Task: estimate the MS2 result for boron monophosphide (BP) (space group R-3m, rhombohedral).
Answer: energy difference ΔE with respect to the zincblende phase 113.1 meV per atom

Q: What does GFN1-xTB (tight binding) give for ordered Si0.5Ge0.5 (space group P-3m1, trigonal)?
A: The energy difference ΔE with respect to the zincblende phase is -4.77 meV per atom.

Q: What does MS2 give for GaSb (space group Fm-3m) (remark: doubtful: it includes the strain energy of another functional's geometry)?
A: The energy difference ΔE with respect to the zincblende phase is 151.9 meV per atom.

Task: estimate the DFT-HSE06 result for aluminum monophosphide (AlP) (space group P-6m2, hexagonal) (remark: doubtful: it includes the strain energy of another functional's geometry).
Answer: energy difference ΔE with respect to the zincblende phase 597.9 meV per atom

Q: What does sX-LDA give for NiAs-type AlAs (space group P63/mmc) (remark: doubtful: it includes the strain energy of another functional's geometry)?
A: The energy difference ΔE with respect to the zincblende phase is 291.3 meV per atom.

Q: What does MACE-MPA-0 (machine-learned potential) give for wurtzite beryllium telluride?
A: The energy difference ΔE with respect to the zincblende phase is 4.88 meV per atom.

Q: What does rev-vdW-DF2 give for BeSe (space group P-3m1)?
A: The energy difference ΔE with respect to the zincblende phase is 106.2 meV per atom.

Q: What does RPA@r²SCAN give for beta-beryllium monoxide?
A: The energy difference ΔE with respect to the zincblende phase is 15.02 meV per atom.

Task: estimate the DFT (LDA) result for rock-salt MgSe (space group Fm-3m).
Answer: energy difference ΔE with respect to the zincblende phase -57.55 meV per atom